Formula & Symmetry & Case & Method & Remark & Result \\
\hline
α-Al2O3 & R-3c & Zn on Al's site next to interstitial Cu, charge +1, spin 1/2, about C1 symmetry, nucleus: O with 3 Al at 1.86 to 2.07 Å, 1 Cu at 1.95 Å and 1 Zn at 2.13 Å, 1.95 Å from the atom with the most spin & PBEsol on HSE06 geometries & the sign means little, as η is near 1 & ¹⁷O C$_Q$ 2.38 MHz \\
monoclinic HfO$_2$ & - & nearest-neighbor $\mathrm{Zr_{Hf}}$–$\mathrm{Y_{Hf}}$ pair, charge 0, spin 1/2, about C1 symmetry, nucleus: O with 3 Hf at 2.05 to 2.17 Å, 2.62 Å from the atom with the most spin & r2SCAN on HSE06 geometries & - & ¹⁷O C$_Q$ -1.69 MHz; Voronoi spin population of the atom 0.111 electrons \\
monoclinic ZrO$_2$ & - & nearest-neighbor $\mathrm{Sc_{Zr}}$–$\mathrm{C_{O}}$ pair, charge +1, spin 1, on the O site with 3 Zr at a mean 2.09 Å, about C1 symmetry, nucleus: O with 4 Zr at 2.12 to 2.33 Å, 2.59 Å from the atom with the most spin & r2SCAN on HSE06 geometries & - & ¹⁷O C$_Q$ -0.90 MHz; Voronoi spin population of the atom 0.040 electrons \\
cubic Y$_2$O$_3$ & Ia-3 & point defect $\mathrm{Al_{Y}}$, charge +2, spin 1, on the Y site with 6 O at a mean 2.28 Å, about C2 symmetry, nucleus: O with 1 Al at 1.85 Å and 3 Y at 2.43 to 2.66 Å, 2.81 Å from the atom with the most spin, mean of 2 alike & r2SCAN on HSE06 geometries & - & ¹⁷O C$_Q$ -1.74 MHz; Voronoi spin population of the atom 0.132 electrons \\
HfZrO$_4$ & Pc & nearest-neighbor $\mathrm{Sc_{Hf}}$–$\mathrm{Sc_{Hf}}$ pair, polar orthorhombic phase, Hf and Zr in alternate (001) planes, charge -1, spin 1/2, about C1 symmetry, nucleus: O with 1 Hf at 2.02 Å, 1 Zr at 2.12 Å and 1 Sc at 2.16 Å, 2.68 Å from the atom with the most spin & DD-PBE0 on HSE06 geometries & this charge is never the stable one; the sign means little, as η is near 1 & ¹⁷O C$_Q$ 0.83 MHz \\